Simulation summary

[PBEsol ΔSCF on r²SCAN+rVV10 geometries] bare RuAl(110), surface Ru atom (bonded to 6 Al and 4 Ru, and to Cl of the adsorbate; 0.1 Å above the adsorbate-free surface's top heavy atom) beside intact adsorbed SiH3Cl, coverage 1.00 per nm² (remark: its lab check passed, but had no case like this; at best metastable, as a reacted form is lower): core-level Ru 3d5/2 binding-energy shift (relative to the substrate's own line) = 0.07 eV